DFT results

| Formula | Case | Method | Remark | A_iso(⁵⁵Mn) [MHz] | Dipolar part T of the ⁵⁵Mn hyperfine interaction (A∥ = a_iso + 2T) [MHz] |
|---|---|---|---|---|---|
| wurtzite GaN | boron-manganese pair (B_Ga–Mn_Ga), charge -1, spin 5/2, about C1 symmetry, nucleus: Mn with 4 N at 2.07 to 2.12 Å, part of the defect and with the most spin | DD-PBE0 on HSE06 geometries | transition-metal guests' couplings missed their lab check; the orbital term is left out, and may be large | -101 | -0.73 |